DFT results

formula & symmetry & case & method & remark & calculated gap between filled and empty levels [eV] \\
\hline
Al2NP & P3m1 & Mg substituting for Al (4-fold site), under +1% of biaxial strain in the (0001) plane (on the ordered crystal's own axes), 1 in 18 & SCAN & doubtful: the moment doesn't fit the electron count, so bands are partly filled on this k-mesh & 0.000 \\
rhombohedral FeMg$_3$S$_8$ & R$\bar{3}$ & substitutional nitrogen impurity at the sulfur site (next to 1 S), 12.5% N doping & PBE & - & 0.000 \\
rhombohedral Co$_4$SiGe$_3$ & R3 & substitutional iron impurity at the cobalt site (next to 6 Co, 6 Ge and 1 Si), -1% (0001) biaxial strain ({111} of the parent cubic lattice), 25% Fe-doped & r2SCAN & - & 0.000 \\
trigonal InGa$_2$PAs$_2$ & P3m1 & substitutional silicon impurity at the gallium site (next to 1 As and 3 P), 12.5% Si doping & PBE & - & 0.000 \\